PBEsol predicts that W6B3C (Amm2) has a density of states within about 0.2 eV of the Fermi level of 0.489 states/eV per atom, a shear modulus (Hill average) of 133.2 GPa, a Young's modulus (Hill average) of 354.2 GPa, a Poisson's ratio (Hill average) of 0.329, a longitudinal speed of sound in a polycrystal of 5.573 km/s and a transverse speed of sound in a polycrystal of 2.812 km/s.
r²SCAN gives Nb3V (Cmcm) a density of states within about 0.2 eV of the Fermi level of 1.412 states/eV per atom.
PBEsol predicts that PdFeOTe (P4/nmm) (at 1.5 GPa) has a density of states within about 0.2 eV of the Fermi level of 0.793 states/eV per atom, a spin polarisation near the Fermi level of -38.72 % and a largest spin moment on one atom of 2.687 μB.
PBEsol gives Mg$_{3}$Rh$_{3}$Ge (magnesium rhodium germanide) (R$\bar{3}$m) a density of states within about 0.2 eV of the Fermi level of 0.183 states/eV per atom, a shear modulus (Hill average) of 68.89 GPa, a Young's modulus (Hill average) of 174.7 GPa, an elastic constant C11 of 234.4 GPa, an elastic constant C12 of 87.47 GPa and an elastic constant C13 of 75.72 GPa.
PBEsol gives InGa$_{4}$As$_{2}$Sb$_{3}$ (R3m) (-0.75% uniaxial strain along [0001]) a density of states within about 0.2 eV of the Fermi level of 0.034 states/eV per atom, an energy relative to the unstrained cell of 0.479 meV/atom and a uniaxial stress, positive in tension of -0.744 GPa.
SOGGA predicts that WRhCu4 (F-43m) has a density of states within about 0.2 eV of the Fermi level of 0.617 states/eV per atom.
r²SCAN predicts that the Ta-W-Co compound Ta$_{2}$W$_{2}$Co (I4/mmm) (remark: not the ground state) has a density of states within about 0.2 eV of the Fermi level of 0.477 states/eV per atom, a spin polarisation near the Fermi level of 43.02 % and a largest spin moment on one atom of 1.697 μB.
r²SCAN predicts that ZrAl2 (P6/mmm) (-4.5% uniaxial strain along [1-100]) has a density of states within about 0.2 eV of the Fermi level of 0.340 states/eV per atom, a mean Fermi velocity of 6.990 10⁵ m/s and a uniaxial stress, positive in tension of -10.17 GPa.
r²SCAN gives tetragonal Pt$_{2}$Si (+2.4% biaxial strain in the (100) plane) a density of states within about 0.2 eV of the Fermi level of 0.235 states/eV per atom, a mean Fermi velocity of 11.48 10⁵ m/s, an energy relative to the unstrained cell of 12.49 meV/atom and a mean in-plane stress, positive in tension of 4.849 GPa.
SG4 predicts that Sn$_{2}$C (tin carbide) (I$\bar{4}$m2) has a density of states within about 0.2 eV of the Fermi level of 0.381 states/eV per atom.
PBEsol+SOC predicts that the Y-Co-Ni compound Y$_{3}$CoNi$_{2}$ (P4/mmm) has a density of states within about 0.2 eV of the Fermi level of 0.650 states/eV per atom, a largest spin moment on one atom of 0.761 μB and a largest orbital moment on one atom, in size of 0.056 μB.
PBEsol gives HfNb$_{2}$C (hafnium niobium carbide) (Cmmm) a density of states within about 0.2 eV of the Fermi level of 0.535 states/eV per atom, a mean Fermi velocity of 3.510 10⁵ m/s, a Drude plasma energy (mean over directions) of 3.978 eV and a resistivity times mean free path, ρλ (mean over directions) of 14.64 10⁻¹⁶ Ω m².
rMS-RPBEl predicts that LuCoPO (P4/nmm) (+0.75% biaxial strain in the (001) plane) has a density of states within about 0.2 eV of the Fermi level of 0.218 states/eV per atom, a spin polarisation near the Fermi level of 34.51 % and a largest spin moment on one atom of 0.525 μB.
PBEsol gives the Ti-V-Mn compound Ti$_{2}$V$_{3}$Mn (R$\bar{3}$m) a density of states within about 0.2 eV of the Fermi level of 1.284 states/eV per atom, a shear modulus (Hill average) of 50.23 GPa, a Young's modulus (Hill average) of 137.9 GPa, an elastic constant C11 of 241.8 GPa, an elastic constant C12 of 134.4 GPa and an elastic constant C13 of 154.7 GPa.
HSE06 gives Ge$_2$SnTe$_2$Ti (P4mm) (uniaxial strain ε = -1.2% along [001]) a density of states within about 0.2 eV of the Fermi level of 0.311 states/eV per atom, an energy relative to the unstrained cell of 0.887 meV/atom and a uniaxial stress, positive in tension of -1.046 GPa.
r²SCAN gives the V-Fe-W compound V$_{4}$FeW$_{3}$ (Im$\bar{3}$m) a density of states within about 0.2 eV of the Fermi level of 0.468 states/eV per atom.
r²SCAN gives the Nb-W-Mo compound Nb$_{3}$W$_{2}$Mo$_{4}$ (P$\bar{3}$m1) (remark: doubtful) a density of states within about 0.2 eV of the Fermi level of 0.521 states/eV per atom.
optB86b-vdW gives TiMoS$_{3}$Se (Cm) a density of states within about 0.2 eV of the Fermi level of 0.584 states/eV per atom.
r²SCAN predicts that ZrNb3C2N2 (Pmmm) has a density of states within about 0.2 eV of the Fermi level of 0.375 states/eV per atom.
r²SCAN predicts that the Mo-Pt compound MoPt$_{4}$ (I4/m) (-1% biaxial strain in the (001) plane) has a density of states within about 0.2 eV of the Fermi level of 0.873 states/eV per atom, an energy relative to the unstrained cell of 3.726 meV/atom and a mean in-plane stress, positive in tension of -3.989 GPa.
PBEsol predicts that L12 TaIr$_{3}$ (at 2 GPa) has a density of states within about 0.2 eV of the Fermi level of 0.358 states/eV per atom and a mean Fermi velocity of 6.172 10⁵ m/s.
PBEsol predicts that LaRu2Si2N (I4/mmm) (-1.5% uniaxial strain along [110]) has a density of states within about 0.2 eV of the Fermi level of 0.317 states/eV per atom, an energy relative to the unstrained cell of 2.060 meV/atom and a uniaxial stress, positive in tension of -2.933 GPa.
AM05 gives the Y-Au-Cd compound Y$_{4}$Au$_{3}$Cd (P4/mmm) a density of states within about 0.2 eV of the Fermi level of 0.706 states/eV per atom.
optB86b-vdW gives Si$_{7}$C (Amm2) (+2.25% shear strain between [100] and [001]) a density of states within about 0.2 eV of the Fermi level of 0.084 states/eV per atom.
WC predicts that NbMoN (niobium molybdenum nitride) (P4/nmm) (-2% biaxial strain in the (001) plane) has a density of states within about 0.2 eV of the Fermi level of 0.275 states/eV per atom.
r2SCAN+SOC gives the Sc-Hf-Au compound Sc$_{2}$HfAu (P4/mmm) a density of states within about 0.2 eV of the Fermi level of 1.005 states/eV per atom.
HSE06 predicts that MgScCu4 (F-43m) (-2% uniaxial strain along [111]) has a density of states within about 0.2 eV of the Fermi level of 0.422 states/eV per atom, an energy relative to the unstrained cell of 3.012 meV/atom and a uniaxial stress, positive in tension of -3.292 GPa.
r²SCAN predicts that LiZrIn6 (P4/mmm) has a density of states within about 0.2 eV of the Fermi level of 0.356 states/eV per atom.
HSE06 predicts that the V-Al compound V$_{7}$Al (Cmmm) has a density of states within about 0.2 eV of the Fermi level of 0.664 states/eV per atom.
PBEsol predicts that Ti$_{3}$TaGa$_{2}$N$_{2}$ (titanium tantalum gallium nitride) (P3m1) has a density of states within about 0.2 eV of the Fermi level of 0.464 states/eV per atom, a shear modulus (Hill average) of 114.2 GPa, a Young's modulus (Hill average) of 283.9 GPa, an elastic constant C11 of 321.3 GPa, an elastic constant C12 of 105.6 GPa and an elastic constant C13 of 122.5 GPa.
r2SCAN+SOC predicts that La$_{3}$Sb$_{2}$S (P$\bar{3}$m1) has a density of states within about 0.2 eV of the Fermi level of 0.360 states/eV per atom.
HSE06 predicts that IrSn2 (I4/mcm) (on the lattice of CoSn2) has a density of states within about 0.2 eV of the Fermi level of 0.202 states/eV per atom.